Relaxed structures from a DFT study of In on Ga's site at the P core of the perfect 60° dislocation in GaP (F-43m)

They can include metastable forms and reference structures, such as a clean host or a free molecule. Learned potentials proposed many of the starting structures, and made any amorphous part.

The defect in the dipole's cell (Ga287InP288), relaxed in r2SCAN:
576
Lattice="18.2202 -18.9769 -0.8794 21.7806 18.9769 0.4988 0 0 15.4207" pbc="T T T"
P 23.85 -0.411 -0.225
P 22.12 -3.559 0.003
Ga 17.618 -2.766 -0.014
Ga 24.336 -2.753 0.006
P 20.067 -6.72 0.145
Ga 22.283 -5.927 0.127
P 15.47 -3.606 0.068
P 19.824 -16.21 0.202
Ga 15.5 -15.417 0.246
Ga 22.104 -15.413 0.207
P 22.301 -13.038 0.218
Ga 17.867 -12.248 0.245
P 17.908 -9.887 0.245
P 24.617 -9.852 0.225
Ga 20.123 -9.086 0.204
P 26.881 -6.64 0.192
Ga 15.636 -5.953 0.202
P 29.166 -3.288 0.176
P 15.652 -13.058 0.303
Ga 24.567 -12.242 0.251
Ga 26.879 -9.064 0.256
Ga 29.134 -5.752 0.255
P 10.663 -0.661 0.263
Ga 13.528 -9.12 0.359
P 13.471 -6.792 0.36
Ga 11.186 -2.93 0.386
P 11.331 -9.897 0.481
Ga 31.622 -2.631 0.47
Ga 9.108 -6.134 0.587
P 38.885 -0.42 0.637
P 6.885 -6.785 0.693
P 9.097 -3.846 0.707
P 32.246 -0.31 0.705
Ga 34.558 0.426 0.666
Ga 4.984 -2.751 0.845
P 35.059 2.759 0.804
Ga 33.122 6.769 0.922
P 5.523 -0.432 1.034
Ga 1.164 0.419 1.014
Ga 30.905 3.813 0.964
P 30.896 6.108 1.021
Ga 7.888 0.274 1.067
P 28.748 3.007 1.116
Ga 28.669 9.879 1.123
P 8.568 2.582 1.215
P 10.886 5.778 1.214
Ga 26.498 6.808 1.197
P 13.136 9.09 1.233
P 26.462 9.131 1.216
Ga 10.943 3.314 1.255
P 24.338 5.952 1.307
Ga 13.129 6.662 1.284
P 19.875 9.081 1.331
Ga 15.39 9.879 1.305
Ga 22.091 9.886 1.307
P 22.147 12.247 1.336
P 15.452 12.272 1.31
Ga 24.363 13.065 1.297
P 15.626 2.729 1.413
Ga 17.839 3.546 1.44
Ga 24.463 3.602 1.365
P 17.696 5.917 1.36
Ga 19.912 6.714 1.356
Ga 17.723 13.036 1.352
P 17.916 15.405 1.413
P 24.534 15.42 1.375
Ga 20.201 16.213 1.421
P 13.865 -0.512 1.498
P 22.315 2.754 1.452
Ga 16.013 0.371 1.594
P 20.526 -0.419 1.678
P 27.16 -0.336 1.702
Ga 22.694 0.408 1.662
P 18.758 -3.571 1.935
Ga 20.943 -2.766 1.901
P 25.573 -3.507 1.978
Ga 14.348 -2.811 1.977
Ga 27.828 -2.652 2.032
Ga 29.07 0.874 1.962
Ga 18.769 -15.404 2.135
Ga 21.194 -12.243 2.146
P 21.243 -9.87 2.135
Ga 23.479 -9.073 2.14
P 16.746 -6.741 2.13
P 23.445 -6.694 2.073
Ga 18.936 -5.93 2.065
Ga 25.684 -5.891 2.096
P 16.528 -16.231 2.165
P 18.952 -13.04 2.167
Ga 14.599 -12.24 2.244
P 27.998 -9.913 2.2
Ga 16.81 -9.093 2.177
P 30.266 -6.612 2.212
P 14.615 -9.901 2.272
Ga 12.374 -6.033 2.304
P 12.258 -3.714 2.291
Ga 10.229 -9.16 2.43
Ga 32.556 -5.883 2.353
P 32.713 -3.495 2.405
P 10.204 -6.857 2.488
Ga 35.061 -2.752 2.466
Ga 5.844 -5.972 2.645
P 35.568 -0.416 2.583
Ga 37.855 0.403 2.574
P 5.93 -3.636 2.747
Ga 8.144 -2.991 2.682
Ga 31.36 0.693 2.675
Ga 34.099 3.644 2.751
P 34.176 5.971 2.829
P 2.205 -0.4 2.931
P 31.897 2.965 2.861
P 8.764 -0.731 3.014
Ga 4.5 0.409 2.958
P 5.012 2.75 2.992
P 7.468 5.875 3.05
Ga 29.804 6.837 2.972
P 29.775 9.144 3.028
Ga 7.373 3.473 3.056
Ga 27.649 3.764 3.065
P 27.609 6.074 3.107
Ga 9.753 6.629 3.12
Ga 12.009 9.927 3.141
P 12.193 2.61 3.213
P 14.307 5.889 3.234
Ga 23.229 6.739 3.239
P 16.521 9.082 3.24
P 23.185 9.093 3.227
Ga 25.379 9.911 3.159
P 25.413 12.251 3.208
Ga 12.623 0.236 3.318
P 25.571 2.806 3.298
Ga 14.421 3.497 3.306
P 21.039 5.924 3.288
Ga 16.544 6.699 3.275
Ga 18.76 9.87 3.259
P 18.825 12.24 3.277
Ga 21.066 13.043 3.273
P 21.26 15.406 3.337
Ga 23.509 16.238 3.317
P 19.003 2.752 3.391
Ga 21.188 3.563 3.365
P 17.194 -0.425 3.568
P 23.849 -0.411 3.63
Ga 19.367 0.397 3.567
Ga 25.98 0.482 3.584
Ga 17.618 -2.766 3.841
P 15.47 -3.606 3.923
P 22.119 -3.558 3.859
Ga 24.335 -2.753 3.862
P 19.851 -16.21 4.046
Ga 22.143 -15.413 4.044
P 20.067 -6.72 4.001
P 26.879 -6.647 4.046
Ga 22.282 -5.925 3.984
P 29.165 -3.292 4.031
Ga 15.497 -15.416 4.104
P 22.3 -13.039 4.072
Ga 24.573 -12.276 4.091
Ga 17.867 -12.247 4.101
P 17.906 -9.886 4.101
P 24.621 -9.876 4.07
Ga 20.121 -9.086 4.059
Ga 26.876 -9.072 4.109
Ga 15.636 -5.953 4.057
Ga 29.132 -5.756 4.11
P 10.665 -0.667 4.126
P 15.651 -13.058 4.159
Ga 13.527 -9.12 4.214
P 13.471 -6.793 4.215
Ga 11.189 -2.935 4.243
P 11.331 -9.898 4.335
Ga 31.62 -2.633 4.325
Ga 9.11 -6.142 4.445
P 6.885 -6.788 4.548
P 38.891 -0.42 4.49
Ga 34.557 0.426 4.522
P 9.102 -3.857 4.567
P 32.244 -0.311 4.561
Ga 4.982 -2.751 4.699
P 35.056 2.759 4.661
Ga 30.904 3.813 4.819
Ga 33.121 6.768 4.777
P 5.519 -0.431 4.89
Ga 7.869 0.294 4.904
Ga 1.173 0.422 4.864
P 30.896 6.107 4.876
P 8.492 2.628 4.98
P 28.747 3.006 4.972
Ga 28.669 9.878 4.978
Ga 10.915 3.318 5.092
P 10.882 5.776 5.068
Ga 13.127 6.659 5.138
Ga 26.498 6.808 5.052
P 13.133 9.086 5.089
P 26.462 9.131 5.071
Ga 24.463 3.602 5.22
P 17.697 5.917 5.215
P 24.338 5.951 5.162
Ga 19.913 6.715 5.212
P 19.875 9.081 5.186
Ga 15.389 9.878 5.159
Ga 22.091 9.887 5.162
P 22.147 12.247 5.191
P 15.451 12.271 5.165
Ga 17.722 13.036 5.207
Ga 24.363 13.066 5.152
P 24.534 15.421 5.23
P 15.63 2.729 5.27
P 22.315 2.754 5.307
Ga 17.842 3.546 5.297
P 17.917 15.405 5.268
Ga 20.204 16.214 5.275
P 13.866 -0.514 5.354
Ga 16.014 0.369 5.45
P 20.526 -0.418 5.533
Ga 22.694 0.408 5.517
P 27.159 -0.337 5.557
P 18.758 -3.57 5.79
P 25.572 -3.51 5.832
Ga 14.349 -2.812 5.833
Ga 20.943 -2.764 5.756
Ga 29.069 0.872 5.817
P 23.447 -6.704 5.924
Ga 18.935 -5.93 5.92
Ga 25.683 -5.894 5.95
Ga 27.827 -2.654 5.887
P 16.538 -16.231 6.015
Ga 18.787 -15.406 5.981
P 18.953 -13.041 6.02
Ga 21.195 -12.245 6.001
P 21.243 -9.873 5.989
Ga 16.809 -9.092 6.033
Ga 23.483 -9.087 5.987
P 16.746 -6.74 5.985
Ga 14.598 -12.239 6.099
P 14.614 -9.9 6.127
P 27.997 -9.915 6.055
P 30.266 -6.614 6.067
P 12.26 -3.716 6.148
Ga 12.375 -6.035 6.16
Ga 32.555 -5.884 6.207
Ga 10.231 -9.165 6.286
P 10.207 -6.863 6.344
P 32.713 -3.496 6.259
Ga 35.062 -2.752 6.321
P 35.571 -0.417 6.437
Ga 37.86 0.403 6.426
Ga 5.845 -5.971 6.499
Ga 8.145 -2.979 6.529
Ga 31.359 0.693 6.531
P 5.932 -3.634 6.6
Ga 34.096 3.645 6.606
P 31.894 2.965 6.717
P 34.175 5.972 6.685
P 2.204 -0.399 6.787
Ga 4.498 0.411 6.816
P 5.008 2.751 6.85
Ga 29.804 6.836 6.827
P 8.763 -0.713 6.851
Ga 7.362 3.474 6.885
Ga 27.649 3.764 6.92
P 7.465 5.874 6.905
P 29.775 9.143 6.884
P 27.609 6.073 6.963
Ga 9.751 6.626 6.976
Ga 12.008 9.926 6.997
Ga 25.379 9.912 7.014
P 12.177 2.61 7.054
P 14.305 5.888 7.088
P 21.04 5.924 7.143
Ga 16.543 6.698 7.13
Ga 23.23 6.74 7.094
P 16.519 9.081 7.095
P 23.186 9.093 7.082
Ga 18.759 9.869 7.114
P 18.824 12.24 7.132
P 25.414 12.252 7.063
Ga 21.065 13.043 7.128
Ga 12.62 0.237 7.171
P 19.006 2.751 7.246
P 25.571 2.806 7.153
Ga 14.412 3.496 7.155
Ga 21.191 3.563 7.221
P 21.26 15.406 7.193
Ga 23.509 16.239 7.173
P 17.196 -0.426 7.423
Ga 19.368 0.397 7.423
Ga 25.98 0.482 7.439
P 23.85 -0.411 7.485
P 22.119 -3.558 7.711
Ga 17.619 -2.766 7.696
Ga 24.335 -2.754 7.716
Ga 22.282 -5.926 7.833
P 15.471 -3.607 7.779
P 19.851 -16.21 7.901
Ga 22.142 -15.413 7.902
P 22.3 -13.039 7.929
Ga 24.573 -12.277 7.947
P 24.621 -9.877 7.924
Ga 20.121 -9.086 7.913
P 20.067 -6.72 7.855
P 26.879 -6.647 7.901
Ga 15.637 -5.954 7.913
P 29.165 -3.292 7.886
Ga 15.497 -15.416 7.952
P 15.651 -13.058 8.012
Ga 17.867 -12.247 7.954
P 17.906 -9.886 7.955
Ga 26.876 -9.072 7.964
Ga 29.132 -5.756 7.965
P 10.661 -0.662 7.975
Ga 13.527 -9.12 8.07
P 13.472 -6.793 8.072
Ga 11.186 -2.931 8.095
P 11.331 -9.898 8.193
Ga 31.62 -2.633 8.18
Ga 9.11 -6.141 8.295
P 38.89 -0.42 8.345
P 6.885 -6.788 8.402
P 9.101 -3.856 8.412
P 32.245 -0.311 8.415
Ga 34.557 0.426 8.375
P 35.056 2.759 8.513
Ga 4.983 -2.752 8.552
Ga 33.121 6.768 8.634
P 5.518 -0.432 8.745
Ga 7.866 0.294 8.75
Ga 1.172 0.422 8.72
Ga 30.904 3.813 8.675
P 30.896 6.108 8.732
P 8.492 2.627 8.8
P 28.747 3.007 8.828
Ga 28.669 9.878 8.833
Ga 10.915 3.318 8.94
P 10.882 5.775 8.923
Ga 26.498 6.807 8.907
P 13.133 9.086 8.944
P 26.462 9.13 8.926
P 24.338 5.951 9.017
Ga 13.127 6.659 8.994
P 19.875 9.081 9.041
Ga 15.388 9.878 9.014
Ga 22.091 9.886 9.017
P 22.147 12.247 9.046
P 15.451 12.271 9.02
Ga 24.363 13.066 9.007
P 15.632 2.728 9.118
Ga 17.842 3.546 9.148
Ga 24.463 3.602 9.075
P 17.696 5.917 9.07
Ga 19.913 6.715 9.066
Ga 17.722 13.036 9.062
P 17.916 15.405 9.123
P 24.534 15.421 9.085
Ga 20.203 16.214 9.13
P 13.866 -0.514 9.207
P 22.315 2.754 9.163
Ga 16.014 0.369 9.303
P 20.527 -0.419 9.389
P 27.16 -0.336 9.412
Ga 22.694 0.408 9.373
P 18.758 -3.571 9.646
Ga 20.944 -2.766 9.611
P 25.573 -3.507 9.687
Ga 14.348 -2.812 9.687
Ga 27.827 -2.652 9.741
Ga 29.07 0.873 9.672
Ga 18.77 -15.404 9.828
P 21.243 -9.87 9.842
Ga 23.479 -9.073 9.834
P 16.747 -6.741 9.841
P 23.445 -6.694 9.775
Ga 18.936 -5.931 9.775
Ga 25.684 -5.891 9.803
P 16.528 -16.232 9.866
P 18.952 -13.04 9.874
Ga 21.194 -12.243 9.856
P 27.998 -9.914 9.91
Ga 16.811 -9.093 9.888
P 30.266 -6.613 9.923
Ga 14.599 -12.24 9.954
P 14.616 -9.901 9.983
Ga 12.373 -6.032 10.015
P 12.257 -3.714 10.002
Ga 10.229 -9.16 10.142
Ga 32.556 -5.884 10.063
P 32.712 -3.496 10.114
P 10.204 -6.856 10.2
Ga 35.061 -2.752 10.175
P 35.568 -0.417 10.291
Ga 37.855 0.402 10.28
Ga 5.844 -5.972 10.353
Ga 8.147 -2.99 10.377
Ga 31.36 0.694 10.385
P 5.932 -3.636 10.453
Ga 34.099 3.644 10.461
P 34.176 5.971 10.54
P 2.204 -0.4 10.641
P 31.897 2.965 10.572
P 8.768 -0.731 10.685
Ga 4.498 0.409 10.672
P 5.011 2.749 10.707
Ga 7.372 3.471 10.713
Ga 29.804 6.837 10.683
P 29.775 9.144 10.739
Ga 27.649 3.764 10.776
P 7.467 5.874 10.762
P 27.609 6.074 10.818
Ga 9.752 6.628 10.831
P 12.195 2.611 10.896
P 14.307 5.889 10.943
Ga 23.229 6.739 10.949
P 16.52 9.082 10.95
P 23.185 9.093 10.937
Ga 12.009 9.927 10.852
Ga 25.379 9.911 10.869
P 25.413 12.251 10.918
Ga 12.623 0.237 11.025
P 25.571 2.806 11.009
Ga 14.422 3.497 11.005
P 21.039 5.924 10.998
Ga 16.544 6.699 10.984
Ga 18.76 9.87 10.969
P 18.824 12.24 10.987
Ga 21.065 13.043 10.983
P 21.26 15.406 11.047
Ga 23.509 16.238 11.028
P 19.003 2.751 11.101
Ga 21.189 3.563 11.076
P 17.194 -0.425 11.278
P 23.85 -0.411 11.34
Ga 19.367 0.397 11.278
Ga 25.98 0.482 11.294
P 15.47 -3.606 11.634
P 22.12 -3.559 11.568
Ga 17.618 -2.766 11.551
Ga 24.336 -2.753 11.572
P 19.824 -16.21 11.745
Ga 22.103 -15.413 11.737
P 20.067 -6.72 11.711
Ga 22.283 -5.927 11.691
P 29.166 -3.288 11.741
Ga 15.5 -15.417 11.81
P 22.301 -13.038 11.783
Ga 17.867 -12.249 11.81
Ga 24.567 -12.241 11.786
P 17.908 -9.887 11.811
P 24.617 -9.851 11.769
Ga 20.123 -9.086 11.769
Ga 26.879 -9.063 11.817
P 26.881 -6.64 11.755
Ga 15.636 -5.953 11.768
Ga 29.134 -5.752 11.819
P 10.659 -0.662 11.822
P 15.652 -13.058 11.868
Ga 13.528 -9.12 11.925
P 13.471 -6.792 11.926
P 11.331 -9.897 12.047
Ga 11.185 -2.93 11.95
Ga 31.621 -2.631 12.035
Ga 9.108 -6.134 12.155
P 38.885 -0.421 12.199
Ga 34.558 0.426 12.231
P 6.884 -6.785 12.258
P 9.096 -3.847 12.274
P 32.245 -0.31 12.27
Ga 4.984 -2.753 12.406
P 35.058 2.759 12.37
Ga 30.905 3.813 12.53
Ga 33.122 6.769 12.488
P 5.52 -0.435 12.601
Ga 7.883 0.268 12.586
Ga 1.164 0.419 12.571
P 8.568 2.574 12.561
P 30.896 6.108 12.587
P 28.748 3.007 12.683
Ga 28.669 9.879 12.689
Ga 10.943 3.316 12.781
P 10.884 5.778 12.779
Ga 13.129 6.661 12.848
Ga 26.498 6.808 12.762
P 13.135 9.089 12.8
P 26.462 9.131 12.781
Ga 24.463 3.602 12.93
P 17.696 5.917 12.925
P 24.337 5.951 12.873
Ga 19.912 6.714 12.922
P 19.875 9.081 12.896
Ga 15.39 9.879 12.869
Ga 22.09 9.886 12.872
P 22.146 12.247 12.901
P 15.451 12.272 12.875
Ga 17.723 13.036 12.917
Ga 24.363 13.064 12.862
P 24.534 15.419 12.941
P 15.627 2.729 12.977
P 22.315 2.754 13.018
Ga 17.839 3.545 13.005
P 17.916 15.404 12.977
Ga 20.201 16.213 12.984
P 13.864 -0.512 13.063
P 20.526 -0.419 13.244
Ga 16.013 0.37 13.159
Ga 22.694 0.408 13.228
P 27.16 -0.336 13.267
P 18.758 -3.57 13.501
P 25.573 -3.507 13.543
Ga 14.347 -2.811 13.543
Ga 20.944 -2.766 13.466
Ga 29.07 0.874 13.529
P 23.447 -6.698 13.635
Ga 18.936 -5.93 13.63
Ga 27.828 -2.652 13.597
P 16.533 -16.232 13.726
Ga 18.778 -15.405 13.692
P 18.953 -13.041 13.731
Ga 21.195 -12.244 13.711
P 21.244 -9.871 13.699
Ga 16.811 -9.093 13.743
Ga 23.482 -9.079 13.697
P 16.747 -6.741 13.696
Ga 25.684 -5.891 13.66
Ga 14.6 -12.24 13.809
P 14.616 -9.9 13.838
P 28.011 -9.888 13.765
P 30.271 -6.602 13.778
Ga 12.373 -6.031 13.87
Ga 32.56 -5.879 13.918
P 12.257 -3.713 13.857
Ga 10.229 -9.159 13.997
P 32.715 -3.492 13.97
Ga 35.062 -2.75 14.031
P 10.204 -6.856 14.055
P 35.57 -0.416 14.148
Ga 37.857 0.403 14.137
Ga 5.845 -5.969 14.21
Ga 8.143 -2.972 14.241
Ga 31.36 0.694 14.241
P 5.931 -3.632 14.311
Ga 34.099 3.644 14.317
P 31.897 2.965 14.427
P 34.176 5.971 14.395
P 2.182 -0.414 14.497
Ga 4.465 0.375 14.525
Ga 29.805 6.838 14.537
P 8.764 -0.703 14.563
P 4.876 2.709 14.559
In 7.353 3.469 14.592
Ga 27.649 3.765 14.631
P 7.476 6.011 14.616
P 29.775 9.144 14.594
P 27.609 6.074 14.673
Ga 9.774 6.664 14.687
Ga 12.018 9.942 14.707
Ga 25.379 9.912 14.725
P 12.178 2.612 14.765
P 14.305 5.889 14.799
Ga 16.543 6.698 14.84
Ga 23.229 6.74 14.804
P 16.52 9.081 14.806
P 23.186 9.093 14.792
Ga 18.759 9.869 14.824
P 18.823 12.239 14.842
P 25.414 12.252 14.773
Ga 21.063 13.04 14.838
Ga 12.623 0.24 14.882
P 25.571 2.807 14.864
Ga 14.412 3.497 14.865
Ga 21.188 3.563 14.931
P 21.039 5.924 14.854
P 21.254 15.402 14.903
Ga 23.5 16.228 14.883
P 19.003 2.751 14.956
P 17.194 -0.425 15.133
Ga 19.366 0.397 15.133
Ga 25.98 0.482 15.149
